First-principles data

1. AgInTe2O8 (C2/m), +3% biaxial strain in the (001) plane, other dimensions held: r²SCAN (remark: without LO-TO splitting) highest zone-center phonon 829 cm-1